formula	space group	theory	net magnetization [μ_B/atom]
yttrium iron tantalum oxide (Y₄FeTaO₁₀)	Pmc2₁	r2SCAN+U	0.00
intermetallic Mn₂FeAl₈	Cmcm	r2SCAN	0.21
palladium indium arsenide (Pd₃InAs₃)	P6₃/mmc	r2SCAN+rVV10	0.00
magnesium tin boride (Mg₄SnB₂)	R3m	r2SCAN	0.00